First-principles data

* 3C-GaP, Si at the P position, charge -1, atom: P with 4 Ga at 2.34 to 2.37 Å, 3.9 Å from the defect: PBEsol ΔSCF on r2SCAN geometries (remark: such values missed their lab check, which had only other elements; one k-point can split like atoms by about 0.3 eV) P 2p core-electron binding energy shift (ΔCEBE) relative to the pristine lattice -0.32 eV
* Al2O3/In-terminated InP(001), P atom (bonded to 1 P at 2.16 Å and 3 In at 2.48 to 2.70 Å; bonded to the added P; 2.4 Å into the InP from the interface) at P on In's site (charge +2; 0.4 Å into the InP from the interface) in a stack: PBEsol ΔSCF on HSE06 geometries (remark: atoms' shifts narrowly missed their lab check; one small model of the interface; includes a wider rearrangement of the stack; atoms move off their sites) E_B(P 2p, with defect) − E_B(P 2p, same atom without defect) 1.13 eV, initial-state part of the defect-induced P 2p BE shift (same atom, with vs. without the defect) 0.91 eV, final-state (screening) contribution to the P 2p binding energy shift relative to the same atom in the defect-free structure 0.22 eV
* zinc-blende InP (F-43m), Cd on In's site next to interstitial H, charge 0, atom: P with 1 H at 1.41 Å and 3 In at 2.57 Å, 1.4 Å from the defect: PBEsol ΔSCF on r2SCAN geometries (remark: such values missed their lab check, which had only other elements; one k-point can split like atoms by about 0.3 eV) P 2p core-electron binding energy shift (ΔCEBE) relative to the pristine lattice 0.53 eV